Computed values

Ni₂Ir₂SiGe₃ in Pm, no. 6, P = 4 GPa
functional: DFT (PBEsol)
lattice constant a: 5.398 Å
lattice constant b: 3.428 Å
lattice constant c: 5.912 Å
density: 11.35 g/cm³
mean distance to the nearest neighbour: 2.358 Å
shortest distance from Ge to its first shell of neighbours: 2.349 Å

Hf2GeSiTe2 in P-4m2, +3% biaxial strain in the (001) plane, other dimensions held
functional: DFT (PBEsol)
remark: doubtful
density of states within about 0.2 eV of the Fermi level: 0.103 states/eV per atom
energy relative to the unstrained cell: 26.60 meV/atom

Ni₃Co₂Si₁₀ in Immm, no. 71, +1.5% uniaxial strain parallel to [100]
functional: DFT (r2SCAN)
energy relative to the unstrained cell: 2.019 meV/atom
uniaxial stress, positive in tension: 3.466 GPa

Hf₂LaKO₆ in Fm3̄m, no. 225
functional: DFT (PBEsol)
remark: doubtful
mean electron mass: 2.61 m_e